At the r²SCAN level, Fe1 Ga1 In1 (Cmcm, no. 63) shows a net spin moment of 0.66 μ_B/atom.
At the LDA level, LaTi15Ni8 (Imm2) shows an electronic density of states near the Fermi level (within about 0.4 eV) of 1.524 states/eV per atom.
At the LDA level, a neutral antimony-on-indium antisite defect (site 2 of 3) in Al1 In5 Sb6 (P4̄m2, no. 115) (24-atom cell, chemical potentials of the pure elements) (remark: doubtful: it includes the strain energy of another functional's geometry) shows a formation energy E_f of 1.47 eV.
At the WC level, Cs2 Se3 Sn1 Te1 Zn1 (Cm, no. 8) (remark: doubtful: it includes the strain energy of another functional's geometry) shows a formation energy referenced to the I4̄2m phases of Cs₂ZnSnTe₄ and Cs₂ZnSnSe₄ of 7.390 meV/atom.
At the LDA level, Mo2STe3 (Pmn21) shows a calculated band gap of 0.57 eV.
According to PBEsol, ordered BaCaZn₀.₅Cd₀.₅ (Pm, no. 6) has a cell volume per atom of 38.1 Å³/atom.
At the PBEsol level, Ba2CaB2Se3S3 (P1) shows a formation energy referenced to the C2/m phases of Ba₂CaB₂S₆ and Ba₂CaB₂Se₆ of 3.519 meV/atom.
At the MGGAC level, Au1 Bi1 In1 (P6₃mc, no. 186) shows an electronic density of states near the Fermi level (within about 0.2 eV) of 0.452 states/eV per atom.
According to HSE12s, Ag1 Au6 (P4/mmm, no. 123) has an electronic density of states near the Fermi level (within about 0.4 eV) of 0.204 states/eV per atom.
According to WC, Pt3Pd2 (I4/mmm) has a calculated band gap of 0.00 eV.
At the PET-OMat-S (machine-learned potential) level, Nb3 V5 (Cmmm, no. 65) shows a VRH shear modulus G of 34.78 GPa, a Hill-averaged Young's modulus of 97.68 GPa, a polycrystalline Poisson's ratio ν (Hill average) of 0.404, an isotropic aggregate VP of 5.476 km/s, a polycrystalline shear wave velocity of 2.197 km/s and a Debye characteristic temperature from elastic data of 298.0 K.
According to r²SCAN, Bi substituting for Nb in Sr2AlNbO6 (Fm-3m) (1 in 4) has a calculated largest energy gap near the Fermi level of 2.746 eV and a calculated HOMO-LUMO gap of 2.746 eV.
According to r2SCAN+D3(BJ), the neutral selenium vacancy (site 3 of 3) in ordered In₀.₇₅Ga₀.₂₅Se₀.₇₅S₀.₂₅ (R3m, no. 160) (cell size N_atoms = 32) has an average outward displacement of the defect's nearest neighbors of -0.248 Å and a maximum host-atom displacement of 0.257 Å.
At the r²SCAN level, tin incorporated on the antimony sublattice in Au3 Sb2 (Ibam, no. 72) (1 out of 12) shows a substitution energy of -0.28 eV.
According to HSE06, a neutral scandium-on-rhodium antisite defect in B1 Rh6 Sc2 (Fm3̄m, no. 225) (36-atom cell, chemical potentials of the pure elements) (remark: doubtful: it includes the strain energy of another functional's geometry) has a formation energy E_f of -0.25 eV.
At the PBEsol level, the neutral hafnium vacancy (site 3 of 3) in C6 Hf5 Ti1 (P4/mmm, no. 123) (48-atom cell, chemical potentials of the pure elements) shows a formation energy E_f of 9.54 eV.
According to HSE12s, Au1 Pd1 Ti4 V2 (Pm, no. 6) (remark: doubtful: it includes the strain energy of another functional's geometry) has a formation energy referenced to the Ama2 phases of Ti₂VAu and Ti₂VPd of -1.778 meV/atom.
At the BLYP level, Hf3TaSiGe (Aem2) shows an electronic density of states near the Fermi level (within about 0.4 eV) of 0.428 states/eV per atom.
According to SG4, antimony incorporated on the tellurium sublattice (site 1 of 2) in In3 Sc2 Te6 Y1 (C2/m, no. 12) (1 out of 18) has a substitution energy of 0.81 eV.
At the LDA level, the (311) surface of L12 NbRu3 (Pm-3m) (7.0 Å film) shows a workfunction of 4.30 eV.
According to PBEsol, the neutral potassium vacancy (7-fold site) in Br3 Cu1 K2 (Pnma, no. 62) (cell size N_atoms = 48) has a calculated largest energy gap near the Fermi level of 2.152 eV and a calculated HOMO-LUMO gap of 0.000 eV.
According to SOGGA, cobalt incorporated on the platinum sublattice (site 2 of 3) in La3 Pt4 (R3̄, no. 148) (1 out of 16) (remark: doubtful: it includes the strain energy of another functional's geometry) has a substitution energy of 2.17 eV.
At the HSE06 level, a (1 1 0) slab of Pt1 Ru1 (P4/nmm, no. 129) (t_film = 7.6 Å) shows an electronic density of states near the Fermi level (within about 0.2 eV) of 0.846 states/eV per atom.
At the HSE06 level, a (1 0 0) slab of Al1 P3 Si1 (Pnma, no. 62) (t_film = 8.8 Å) (remark: doubtful: the cells may differ in a second way, such as a distortion that only some of them made, so their differences needn't come from the stated change) shows an electron affinity χ of 4.12 eV.